r2SCAN+rVV10 run on R3̄m BaGeF₆(112̄0) on top of R3̄m CuInO₂(011̄2) finished: ideal work of separation = 0.749 J/m^2, shortest nearest-neighbor distance across the interface = 2.30 Å, dipole potential step across the interface = 0.0688 eV
HSE06 + spin-orbit coupling run on GaSb₀.₅₆₂₅As₀.₄₃₇₅/Al₀.₈₇₅Ga₀.₁₂₅As₀.₄₃₇₅Sb₀.₅₆₂₅ on InP(001) finished: electron barrier from GaSb0.5625As0.4375 into Al0.875Ga0.125As0.4375Sb0.5625 = 0.400 eV, hole barrier from GaSb0.5625As0.4375 into Al0.875Ga0.125As0.4375Sb0.5625 = 0.388 eV, calculated band gap Eg of GaSb0.5625As0.4375 = 0.693 eV, calculated band gap Eg of Al₀.₈₇₅Ga₀.₁₂₅As₀.₄₃₇₅Sb₀.₅₆₂₅ = 1.48 eV
r2SCAN+rVV10 run on Co(0001) on ZnGa2O4(001) (spinel structure) (remark: this method failed a lab check: a work of adhesion's change between two substrates) finished: ideal work of separation = 1.38 J/m^2, adhesion energy Wad (capped at twice the metal's surface energy) = 1.38 J/m^2, angle of contact = 117 degrees
r2SCAN+rVV10 with HSE06 band edges run on P6/mmm TaB2(10-11) on C2/m Ga2O3(100) (remark: this method failed a lab check: a barrier's change between two metals on one substrate) finished: Ec − EF at the interface = 0.464 eV, EF − Ev at the interface = 3.70 eV
r2SCAN+rVV10 with HSE06 band edges run on F-43m ZnTe(110) on Fm-3m PbS(100), fit 2 finished: hole barrier from ZnTe into PbS = 0.127 eV, electron barrier from PbS into ZnTe = 1.72 eV
r2SCAN with HSE06 band edges run on InAlAs₂(001) contacted by WSi₂ (remark: this method failed a lab check: a barrier's change between two contacts on one III–V crystal; this method failed a lab check: a barrier's change between two nitrides or other such compounds on Si or Ge) finished: Ec − EF at the interface = 0.691 eV, EF − Ev at the interface = 0.669 eV
DFT (r2SCAN) run on RuTa–a-Al₂O₃ interface (remark: a learned potential made the glass) finished: electrode work function (WF) after interface cleavage = 4.05 eV, work of separation with slabs frozen at the interface geometry = 2.57 J/m^2
r2SCAN+rVV10 with HSE06 band edges run on Pm3̄m LaZn(110)/P6₃mc GaN(112̄0) interface (remark: this method failed a lab check: a barrier's change between two metals on one substrate) finished: Ec − EF at the interface = 0.975 eV, EF − Ev at the interface = 2.22 eV
r2SCAN+rVV10 with HSE06 band edges run on P21212 Pd7Se4(100) on P63mc AlN(11-20) (remark: this method failed a lab check: a barrier's change between two metals on one substrate) finished: Ec − EF at the interface = 3.38 eV, EF − Ev at the interface = 2.26 eV
r2SCAN+rVV10 with HSE06 band edges run on Fm3̄m YP(100)/Fm3̄m AgCl(100) interface (remark: this method failed a lab check: a barrier's change between two metals on one substrate) finished: Ec − EF at the interface = 0.159 eV, EF − Ev at the interface = 2.20 eV
r2SCAN+rVV10 run on P3̄m1 MgBr₂(0001) on top of F4̄3m SiGe(110) finished: ideal work of separation = 0.164 J/m^2, shortest nearest-neighbor distance across the interface = 3.57 Å, dipole potential step across the interface = -0.222 eV
r2SCAN+rVV10 run on Fm3̄m TiC(100) on top of Pnma MoO₃(100) (remark: this method failed a lab check: work of separation) finished: ideal work of separation = 0.616 J/m^2
a dielectric-dependent hybrid + spin-orbit coupling run on SrSnO3/BiSc0.25In0.75O3 on BiSc0.25In0.75O3(001) (remark: this method failed a lab check: barrier for electrons) finished: electron barrier from SrSnO₃ into BiSc₀.₂₅In₀.₇₅O₃ = 0.735 eV
HSE06 with r2SCAN's spin-orbit shift run on 2D heterostructure PbFI/ZrNBr finished: calculated band gap Eg of ZrNBr = 2.58 eV, calculated band gap Eg of PbFI = 2.77 eV
r2SCAN+rVV10 with HSE06 band edges run on I4/mmm In(110)/Fm3̄m SrO(100) interface, fit 2 (remark: this method failed a lab check: a barrier's change between two metals on one substrate) finished: Ec − EF at the interface = 1.63 eV, EF − Ev at the interface = 3.15 eV
r2SCAN+rVV10 run on F4̄3m ZnS(100) on top of Pnma GdScO₃(100), fit 2 finished: ideal work of separation = 0.939 J/m^2, shortest nearest-neighbor distance across the interface = 1.95 Å, dipole potential step across the interface = 1.06 eV
DFT (r2SCAN) run on HfAl (R3̄m) finished: V/N = 18.5 Å³/atom
r2SCAN+rVV10 run on Fm3̄m TaC(100) on top of I4/mmm TiAl₃(001) finished: ideal work of separation = 2.74 J/m^2, shortest nearest-neighbor distance across the interface = 2.18 Å, V_CPD = -0.686 eV
r2SCAN with HSE06 band edges run on ZnS(001) contacted by NiSi (remark: this method failed a lab check: a barrier's change between two contacts on one III–V crystal; this method failed a lab check: a barrier's change between two nitrides or other such compounds on Si or Ge) finished: Ec − EF at the interface = 1.46 eV, EF − Ev at the interface = 1.89 eV
r2SCAN+rVV10 run on Mo(110)–TaC(001) (rock salt type) interface finished: ideal work of separation = 3.80 J/m^2, adhesion energy Wad (capped at twice the metal's surface energy) = 3.80 J/m^2, angle of contact = 82.6 degrees, vertical distance across the interface = 1.64 Å
r2SCAN+rVV10 run on Fm3̄m CsF(100) on top of Pm3̄m BaZrO₃(100) finished: ideal work of separation = 1.64 J/m^2, shortest nearest-neighbor distance across the interface = 2.20 Å, dipole potential step across the interface = -1.76 eV
r2SCAN+rVV10 run on monolayer HfSe2 on Mg(0001) finished: unrelaxed interfacial cleavage energy = 0.529 J/m^2, out-of-plane spacing between the 2D layer and the electrode = 2.70 Å, work function Φ of the contact = 3.93 eV, vacuum level shift on adding the 2D layer = 0.926 eV
r2SCAN+rVV10 with HSE06 band edges run on P-6m2 NbN(10-10) on F-43m NbRuSb(110) (remark: this method failed a lab check: a barrier's change between two metals on one substrate) finished: Ec − EF at the interface = 0.224 eV, EF − Ev at the interface = 0.770 eV
DFT (r2SCAN) run on Ti₅SnN (C2/m) finished: enthalpy of formation = -0.77 eV per atom